Simulation summary

| formula | symmetry | system | method | result |
|---|---|---|---|---|
| BaMgPF | P4/nmm | - | r2SCAN meta-GGA | mass per unit volume 3.96 g cm⁻³; ΔE vs. competing phases -30 meV/atom; cohesive energy 4.31 eV/atom |
| BiCl<sub>3</sub> | P-31c | - | r²SCAN+D4 | magnetization M 0.0 μ_B/atom |
| TlIn<sub>5</sub>S<sub>6</sub> | P2<sub>1</sub>/m | - | r²SCAN, of the electrons alone, at long wavelengths | birefringence magnitude 0.104; optical index n 2.760 |
| ZrPdSb | Pnma | - | r2SCAN meta-GGA | computed band gap 0.0 eV |
| LaGe<sub>5</sub> | Immm | - | r2SCAN meta-GGA | mass per unit volume 6.56 g cm⁻³; ΔE vs. competing phases 115 meV/atom; cohesive energy 4.15 eV/atom; DOS at E<sub>F</sub> 0.43 per eV per atom |
| Li<sub>2</sub>HfN<sub>2</sub> | P-3m1 | - | r2SCAN meta-GGA | dimensionless Fröhlich parameter α (electrons) 1.76; Fröhlich polaron binding energy for electrons 129.8 meV; Fröhlich α<sub>h</sub> 1.43; hole Fröhlich polaron binding energy E<sub>pol</sub> 105.2 meV; high-frequency relative permittivity used in polaron modelling 6.43; static dielectric constant ε<sub>0</sub> in the Fröhlich polaron model 32.4 |
| CaRhH7 | Cm | gap: HSE06 | the Bethe-Salpeter equation (on r²SCAN's bands) | S<sub>1</sub> exciton binding energy (BSE) 0.888 eV; energy of the first bright exciton relative to the lowest singlet exciton 0.000 meV; total oscillator strength of the lowest bright exciton 0.44 per nm³; lowest bright exciton oscillator strength for optimally polarised light 1.3 per nm³; ΔE<sub>ST</sub> 323.4 meV |
| BaAg2TiS4 | I-42m | - | r²SCAN+rVV10 | average volume per atom 24 A^3/atom |